First-principles data

Crystal & System & Method & Remark & Transition-state energy relative to the gas-phase reactant [eV] \\
\hline
HCOOH* → HCOO* + H* on Mo(110) precovered with 6.2 O/nm² & 1.12 nm² cell & rev-vdW-DF2 & this method missed its lab check on clean surfaces' barriers; the barrier may be too high, as the path starts above the reactants' lowest state; any barrier to entering the layer is left out & -0.67 \\
dissociation of adsorbed CH$_3$CH(CH$_3$)OH into adsorbed CH$_3$CH(CH$_2$)OH and H on Ru(0001) at an EtCp precoverage of 1.9 nm⁻² & 1.59 nm² cell & r2SCAN+rVV10//rev-vdW-DF2 & the same calculation in rev-vdW-DF2 missed its lab check on clean surfaces' barriers; any barrier to entering the layer is left out & -0.11 \\